{"compound": "a free-standing (100) film of 6 cation layers cut from antipolar orthorhombic (Pbca) Hf0.5Zr0.5O2", "system": "indexed on a 10.0 × 5.2 × 5.1 Å cell, Hf and Zr in alternate planes, with 1 × (O replaced by NH) on each face per 27 Å² cell", "method": "PBEsol on r²SCAN+rVV10 geometries", "remark": "not checked against measurements", "surface energy σ (mean of both faces, relative to the crystal and free NH3 and H2O at 0 K) [J/m2]": 2.58, "relative energy (references: monoclinic P21/c bulk, free NH₃ and free H₂O, 0 K) [meV per cation]": 751.2, "total energy of the corresponding bulk phase relative to the bulk m-phase (P21/c) [meV per cation]": 40.9, "surface functionalization energy per O replaced by NH (from the bare film, reactant NH₃, byproduct H₂O, negative if downhill) [eV]": 1.233}
{"compound": "NiSi", "space_group": "Pnma", "system": "(102) surface, outer planes as cut: Si/Ni/Si/Si at depths of 0.0/0.1/0.3/0.4 Å, axes: 5.2 × 3.4 × 5.6 Å", "method": "rev-vdW-DF2", "remark": "not checked against measurements", "surface energy σ (at mid-range chemical potentials) [J/m2]": 1.99, "surface energy σ (Si-poor limit) [J/m2]": 2.06, "surface energy σ (Si-rich limit) [J/m2]": 1.92}
{"compound": "ScSi", "space_group": "Cmcm", "system": "(010) surface, outer planes as cut: Sc/Si/Si/Sc at depths of 0.0/0.6/2.2/2.7 Å, axes: 4.0 × 9.9 × 3.7 Å", "method": "rev-vdW-DF2", "remark": "not checked against measurements", "surface energy σ [J/m2]": 1.35}
{"compound": "Pca2_1 HfO₂ (110) slab in vacuum (8 cation layers)", "system": "polar axis along c, 5 H₂O adsorbed on each surface per 36 Å² cell", "method": "r²SCAN+rVV10", "remark": "this method missed its lab check", "surface energy σ (mean of both faces, relative to the crystal and free H2O at 0 K) [J/m2]": -0.95, "E_ads per H₂O on the clean slab (negative if exothermic) [eV]": -1.378}
{"compound": "free-standing (100)-oriented anatase TiO₂ film (I41/amd, 8 cation layers thick)", "system": "2×1 surface supercell (72 Å²), each surface carrying 4 substitutional NH on O sites", "method": "r²SCAN+rVV10", "remark": "not checked against measurements", "surface energy σ (mean of both faces, relative to the crystal and free NH3 and H2O at 0 K) [J/m2]": 1.79, "surface functionalization energy per O replaced by NH (from the bare film, reactant NH₃, byproduct H₂O, negative if downhill) [eV]": 0.925}
{"compound": "PdAl", "space_group": "P213", "system": "(210) surface, outer planes as cut: Pd/Al/Al/Pd at depths of 0.0/0.1/0.2/0.3 Å", "method": "rev-vdW-DF2", "remark": "not checked against measurements", "surface energy σ [J/m2]": 2.09}
{"compound": "unsupported ultrathin film of rutile-phase SnO₂ (P42/mnm) consisting of 10 cation planes parallel to (001)", "system": "clean slab", "method": "one-shot HSE06 on r²SCAN+rVV10 orbitals and geometries", "remark": "not checked against measurements", "surface energy σ (mean of both faces) [J/m2]": 2.05, "excess energy over the rutile-type (P42/mnm) bulk crystal [meV per cation]": 576.5}
{"compound": "a free-standing (111) film of 5 cation layers cut from monoclinic (P21/c) ZrO2", "system": "with 4 HF taken up on each face per 49 Å² cell", "method": "r²SCAN+rVV10", "remark": "not checked against measurements", "surface energy σ (mean of both faces, relative to the crystal and free HF at 0 K) [J/m2]": -0.84, "ΔE vs. bulk m-phase (P21/c) and free HF at 0 K [meV per cation]": -259.3, "E_ads per HF on the clean slab (negative if exothermic) [eV]": -1.854}
{"compound": "cobalt disilicide (CoSi₂)", "system": "(132) face, fluorite-type, no reconstruction, stepped surface with (111) terraces ending in a full Si-Co-Si layer, edge termination ranked most stable by PBEsol at the midpoint of the chemical potential range, minimum coordination number 5 (on Si), 1 extra Si atom per period with respect to the crystal and its terraces", "method": "RPBE on rescaled PBEsol geometries", "remark": "not checked against measurements", "surface energy σ (chemical potentials midway between the pure elements' limits) [J/m2]": 1.61}
{"compound": "unsupported 10-cation-layer slab model of the (011̄2) surface of α-Al₂O₃ (corundum, R3̄c)", "system": "bare slab, Miller indices for a 4.8 × 4.8 × 13.0 Å cell", "method": "LDA on r²SCAN+rVV10 geometries", "remark": "not checked against measurements", "surface energy σ (mean of both faces) [J/m2]": 2.03, "energy relative to the bulk α (corundum, R-3c) phase [meV per cation]": 308.3, "magnitude of the vacuum potential step across the slab [eV]": 0.00}
{"compound": "Rh₂Si", "space_group": "Pnma", "system": "(102) face, outer planes as cut: Si/Si2/Si/Rh at depths of 0.0/0.2/0.4/0.6 Å, axes: 5.5 × 3.9 × 7.4 Å", "method": "RPBE//rev-vdW-DF2", "remark": "not checked against measurements", "surface energy σ (at mid-range chemical potentials) [J/m2]": 1.87}
{"compound": "tungsten disilicide (WSi₂)", "system": "(4 3 3̄) free surface, C11b structure, unreconstructed, vicinal to (110)", "method": "DFT (PBEsol)", "remark": "not checked against measurements", "surface energy σ [J/m2]": 2.73}
{"compound": "Mo", "space_group": "Im-3m", "system": "(3 2 -1) surface, unreconstructed, vicinal to (110)", "method": "DFT (PBEsol)", "remark": "not checked against measurements", "surface energy σ [J/m2]": 3.36}
{"compound": "Cu", "space_group": "Fm-3m", "system": "(465) surface, unreconstructed, vicinal to (111)", "observed": "Cu (Fm-3m): mean surface energy = 1.65 J/m² (solid-vapour)", "method": "DFT (PBEsol)", "remark": "not checked against measurements", "surface energy σ [J/m2]": 1.77}
{"compound": "molybdenum disilicide (MoSi₂)", "system": "(1 1 1̄) free surface, C11b structure, unreconstructed, vicinal to (110), lowest-energy edge termination in PBEsol at midway chemical potentials, whose least coordinated atom is Si with 5 neighbours, with 1 more Si atom per period than the crystal and its terraces would have", "method": "LDA on rescaled PBEsol geometries", "remark": "not checked against measurements", "surface energy σ (chemical potentials midway between the pure elements' limits) [J/m2]": 2.46}
{"compound": "nickel disilicide (NiSi₂)", "system": "(112) face, unreconstructed fluorite lattice, miscut from (111), terraces capped by a whole Si-Ni-Si triple layer, third most favourable edge in PBEsol with chemical potentials halfway between their limits, 4-coordinate Ni as the most undercoordinated atom, 1 Si atom missing per repeat compared with the bulk and terraces", "method": "LDA on rescaled PBEsol geometries", "remark": "not checked against measurements", "surface energy σ (chemical potentials midway between the pure elements' limits) [J/m2]": 1.71}
{"compound": "Ni₂Al₃", "space_group": "P3̄m1", "system": "(101̄2) face, outer planes as cut: Al/AlNi/AlNi/Al at depths of 0.0/0.7/1.3/2.0 Å, axes: 4.0 × 4.0 × 4.9 Å", "method": "r²SCAN+rVV10//rev-vdW-DF2", "remark": "not checked against measurements", "surface energy σ (at mid-range chemical potentials) [J/m2]": 2.21}
{"compound": "isolated slab of 6 cation layers cut parallel to the (100) plane of β-Ga₂O₃ (space group C2/m)", "system": "indexed on a 12.2 × 3.0 × 5.8 Å cell, 2×1 cell, with 2 × (O replaced by 2 F) on each face per 35 Å² cell", "method": "r²SCAN+rVV10", "remark": "not checked against measurements", "surface energy σ (mean of both faces, relative to the crystal and free HF and H2O at 0 K) [J/m2]": 0.32, "energy relative to the bulk β (C2/m) phase and free HF and H2O at 0 K [meV per cation]": 58.5, "substitution energy per O replaced with 2 F, relative to the clean slab, with HF as reactant and H₂O as by-product (negative if exothermic) [eV]": -0.629, "magnitude of the vacuum potential step across the slab [eV]": 0.00, "shift in bulk-based ionization potential from the bare-slab value (averaged over both surfaces) [eV]": 2.03}
{"compound": "Ru", "space_group": "P63/mmc", "system": "(0001) surface, unreconstructed", "method": "DFT (PBEsol)", "remark": "not checked against measurements", "surface energy σ [J/m2]": 3.03}
{"compound": "palladium silicide (Pd₂Si)", "space_group": "P6̄2m", "system": "(101̄0) face, outer planes as cut: Si/Pd/Pd2Si/Pd at depths of 0.0/0.4/1.9/3.4 Å", "method": "RPBE//rev-vdW-DF2", "remark": "not checked against measurements", "surface energy σ (at mid-range chemical potentials) [J/m2]": 1.51}
{"compound": "wurtzite ZnO (101̄0) slab model (space group P63mc, 6 cation layers, no substrate)", "system": "2 adsorbed H₂O per face in a 2×1 cell (34 Å²)", "method": "r²SCAN+rVV10", "remark": "this method missed its lab check", "surface energy σ (mean of both faces, relative to the crystal and free H2O at 0 K) [J/m2]": -0.14, "E_ads per H₂O on the clean slab (negative if exothermic) [eV]": -1.505}